Computed values

Q: What does r2SCAN + one-dimensional multiphonon theory with HSE06 coupling give for a vacancy of Ga in zinc-blende GaSb in F-43m (net spin 1 μB at charge -2 and 0 μB at charge -3) (remark: depends on the cell's size; from an extrapolated curve; other routes probably dominate; such values missed their lab check badly, and real capture can be far faster)?
A: The hole capture cross section by direct multiphonon emission at 300 K for the defect in charge state -3 is 6.3e-22 cm².

Q: What does G0W0@ωB97X-D3(BJ)//ωB97X-D3(BJ) give for gaseous SbCl2(NHMe) (name: dichloro(methylamido)antimony) (remark: not checked against measurements)?
A: The electron binding energy of occupied level 14, numbered downward from the highest with degenerate levels taken together is 25.1 eV and the electron binding energy of occupied level 15, numbered downward from the highest with degenerate levels taken together is 27.6 eV.

Task: estimate the HSE06 ΔSCF on r2SCAN+rVV10 geometries result for a surface Zr atom (bonded to 4 O, and to Cl of the adsorbate; 0.5 Å below the adsorbate-free surface's top heavy atom) beside reacted MoO2Cl2 (split into ClMoO2 (on O and Zr) and Cl (on Zr)) on clean m-ZrO2(001) (at a coverage of 0.93/nm²) (remark: its lab check passed, but had no case like this; the surface is metastable, as it has a lower form; other products may be lower; less sure for a transition metal in a compound).
Answer: ΔE_B(Zr 3d5/2) relative to the substrate line 0.11 eV

Q: What does transition-state theory on PBEsol with r2SCAN+rVV10's prefactor give for isolated Fe(ads) at step B (triangular microfacet) of Ir(111) (remark: the same calculation in r2SCAN+rVV10 missed its lab check on barriers)?
A: The per-path rate constant for adatom hopping on the terrace at 25 °C is 6e+07 s⁻¹, the per-path rate constant for adatom hopping on the terrace at 100 °C is 5.2e+08 s⁻¹, the per-path rate constant for adatom hopping on the terrace at 250 °C is 6.2e+09 s⁻¹ and the per-path rate constant for adatom hopping on the terrace at 400 °C is 2.5e+10 s⁻¹.